Computed values

PBEsol gives the tetragonal Zr2MnRh (110) surface (space group P4/mmm, tetragonal) (9.0 Å slab) a specific surface energy of 2.16 J m-2.
r²SCAN gives the tetragonal VPd2Au2 (110) surface (space group I4/mmm, tetragonal) (5.9 Å slab) a specific surface energy of 1.59 J m-2.